Mo4Ca3Ba9N16 (space group #4) by DFT (r2SCAN) -> electron m* (∥ a) 0.64 m_e, electron m* (∥ b) 0.90 m_e, electron mass parallel to the c-axis 4.3 m_e
C5H11NO2 (space group #62) by r²SCAN+rVV10 -> electron mass parallel to the c-axis 1.1 m_e, electron m* (∥ a) 3.0 m_e, electron m* (∥ b) 3.2 m_e
Rb2Tl3InBr6 (space group C2/m) by r²SCAN+rVV10 -> electron m* (∥ b) 0.32 m_e, electron mass parallel to the c-axis 0.32 m_e, me* (⊥ bc) 2.9 m_e
CdI2-type silicon disulfide by r²SCAN+rVV10 -> mn* parallel to the (001) plane 0.27 m_e, electron mass parallel to the c-axis 4.3 m_e
Li3LaPu2S6 (space group C2/m) by DFT (r2SCAN) -> electron m* (∥ b) 12 m_e
Y2SnF8 (space group C2/m) by DFT (r2SCAN) -> electron m* (∥ b) 1.3 m_e, effective mass of electrons at an angle of 32° to the normal of the ab plane 1.3 m_e, me* at 14° from [10−1] 1.9 m_e
Na2CaMgSb2 (space group Pmc21) by r²SCAN+rVV10 -> electron m* (∥ b) 0.41 m_e, electron m* (∥ a) 0.72 m_e, electron mass parallel to the c-axis 2.0 m_e
Ga2Zn3CdAg2S8 (space group #1) by DFT (r2SCAN) -> conduction-band effective mass at 2° from the a axis 0.18 m_e, effective electron mass along a direction 10° from [010] 0.21 m_e, effective mass of electrons at an angle of 9° to the normal of the ab plane 0.21 m_e
VNa2F6 (space group #12) by r²SCAN+U -> effective mass of electrons at an angle of 5° to the normal of the ab plane 17 m_e, conduction-band effective mass at 5° from the a axis 26 m_e, electron m* (∥ b) 46 m_e
C16H17ClO6 (space group #5) by r²SCAN+rVV10 -> electron m* (∥ b) 3.3 m_e
C17H15BrO4 (space group #2) by r²SCAN+rVV10 -> effective electron mass along a direction 3° from [010] 6.5 m_e, CB effective mass me* at 3° from the a* direction 17 m_e
CoTl2Br2F2 (space group #12) by r²SCAN+U+rVV10 -> electron m* (∥ b) 7.2 m_e, electron m* (∥ a) 42 m_e
Ag6TeO6 (space group R-3) by DFT (r2SCAN) -> mn* parallel to the (001) plane 0.52 m_e, electron mass parallel to the c-axis 0.74 m_e
C24H12B2N4O4 (space group #2) by r²SCAN+rVV10 -> me* at 3° from [1−10] 1.2 m_e, me* at 15° from [11−1] 6.6 m_e, me* at 13° from [101] 25 m_e
NbAsO4 (space group #2) by r²SCAN+rVV10 -> me* at 14° from [110] 1.4 m_e, me* at 8° from [1−10] 2.2 m_e, electron effective mass me* at 8° from c 7.0 m_e
VTlCs2I6 (space group #12) by r²SCAN+U+rVV10 -> electron m* (∥ a) 4.7 m_e, electron m* (∥ b) 5.1 m_e
Cs2TaI2Cl4 (space group I4/mmm) by r²SCAN+rVV10 -> mn* parallel to the (001) plane 2.8 m_e, electron mass parallel to the c-axis 1.4 m_e
CaCu2O4 (space group I41/amd) by DFT (r2SCAN) -> mn* parallel to the (001) plane 0.84 m_e
BaFeCr2O8 (space group P-1) by r²SCAN+U -> electron effective mass me* at 5° from c 12 m_e, CB effective mass me* at 9° from the a* direction 15 m_e, effective electron mass along a direction 9° from [010] 25 m_e
TiP3O9 (space group Cc) by r²SCAN+U -> CB effective mass me* at 10° from the a* direction 3.4 m_e, electron effective mass me* at 10° from c 8.6 m_e, electron m* (∥ b) 18 m_e
Rh2Ca3H12 (space group #164) by DFT (r2SCAN) -> mn* parallel to the (001) plane 0.68 m_e, electron mass parallel to the c-axis 1.3 m_e
Rb2SnI6O18 (space group #148) by DFT (r2SCAN) -> mn* parallel to the (001) plane 0.97 m_e, electron mass parallel to the c-axis 1.8 m_e
SmNdK2S4 (space group #10) by r²SCAN+rVV10 -> conduction-band effective mass at 5° from the a axis 0.52 m_e, electron m* (∥ b) 0.53 m_e, effective mass of electrons at an angle of 5° to the normal of the ab plane 0.75 m_e
NpFeI6 (space group #162) by r²SCAN+U+rVV10 -> mn* parallel to the (001) plane 10 m_e, electron mass parallel to the c-axis 6.7 m_e